substrate-free ZrO2 film with a thickness of 8 cation layers, cut parallel to the (101) plane of the polar Pca21 crystal, polar axis c, with 3 H2O taken up on each face per 37 Å² cell by r2SCAN on r2SCAN+rVV10 geometries (remark: not checked against measurements; includes the effect of the field from its faces' net charge; it may have no barrier to the lower form; only metastable) → slab energy in excess of the bulk crystal and free H2O at 0 K, divided by the total area of both surfaces -0.003 J/m2, total energy referenced to the bulk monoclinic (P21/c) crystal and isolated H2O molecules at T = 0 K 49.0 meV per cation
freestanding (001)-oriented tetragonal Hf0.5Zr0.5O2 (P42/nmc) thin film with a thickness of 4 cation layers, indexed on a 3.6 × 3.6 × 5.2 Å cell, Hf and Zr in alternate planes, in-plane lattice relaxed, with areas as cut, bare by HSE06 on r2SCAN+rVV10 geometries (remark: not checked against measurements; the film left that phase as it relaxed, and what it became depends on the search) → surface excess energy per unit area relative to the parent crystal, averaged over both sides 0.662 J/m2, energy above the bulk monoclinic (P21/c) polymorph 389.3 meV per cation
c-HfO2 (100) slab in vacuum (Fm-3m, 6 cation layers), with 1 H2O taken up on each face per 25 Å² cell by r2SCAN on r2SCAN+rVV10 geometries (remark: not checked against measurements; the film left that phase as it relaxed, and what it became depends on the search) → slab energy in excess of the bulk crystal and free H2O at 0 K, divided by the total area of both surfaces -0.171 J/m2, total energy referenced to the bulk monoclinic (P21/c) crystal and isolated H2O molecules at T = 0 K 188.1 meV per cation